DFT results

Compound & Symmetry & Case & Method & Remark & Result \\
\hline
orthorhombic LaSn(001) surface & Cmcm & film 8.8 angstroms in thickness & TM & - & calculated energy band gap 0.00 eV \\
orthorhombic Zr3Sn(001) surface & Cmcm & film 10.3 angstroms in thickness & r2SCAN meta-GGA & - & γ_surf 1.56 J m-2 \\
L12 Pt3Sn & - & Au_Sn, 1/8 substitution & HSE06 hybrid DFT & - & density of electronic states g(E) within roughly 0.4 eV on either side of the Fermi level 0.393 states/eV per atom \\
Mg4Pd3 & R-3 & neutral Mg vacancy (next to 7 Mg and 7 Pd), 28-atom cell, Mg-rich & DFT-LDA & doubtful: it includes the strain energy of another functional's geometry & defect formation energy 0.44 eV \\